Calculated properties

crystal & symmetry & functional & result \\
\hline
Nb₇C₃N₄ & P6̄m2 & PET-OMat-S (machine-learned potential) & C44 152.3 GPa; polycrystalline Poisson's ratio ν (Hill average) 0.247 \\
Cd4HgS4Se & Cm & PET-MAD-S 1.6+D3(BJ) (machine-learned potential) & formation enthalpy -0.72 eV atom⁻¹ \\
AlNi₅SeS & Cmcm & r²SCAN+rVV10 & mass density 6.455 g/cc; mean NN distance 2.271 Å; a-axis length 4.986 Å; lattice constant b 17.85 Å; lattice parameter c 4.988 Å; average distance from Se to its 4 nearest neighbors 2.309 Å \\
Cs2K2Na4Te3Se & Pm & HSE06 & formation enthalpy -1.13 eV atom⁻¹ \\